First-principles data

Q: What does HSE06 hybrid DFT give for In2B3N5 in No. 119 (at 2 GPa)?
A: The calculated lowest direct bandgap is 1.797 eV.